Computed values

According to DFT-HSE06, the Σ19 (331)[1-10] symmetric tilt grain boundary in diamond-cubic Si (remark: not checked against measurements) has a grain-boundary energy, γGB of 0.335 J/m2.
According to RPBE, the Σ15 (5-12)[11-2] symmetric tilt grain boundary in fcc Cu (remark: the same calculation in r2SCAN missed its lab check) has a grain-boundary energy, γGB of 0.769 J/m2.
According to DFT-PBEsol, the 90° asymmetrical (1 0 3̄)/(5̄ 3 6) grain boundary of Ru₂Al₃ (Os₂Al₃ structure) (remark: not checked against measurements) has a grain-boundary energy γGB of 1.59 J/m2.
According to DFT-PBEsol, the Σ3 (112)[1-10] symmetric tilt grain boundary in bcc W (remark: the same calculation in r2SCAN missed its lab check) has a grain-boundary energy, γGB of 0.744 J/m2.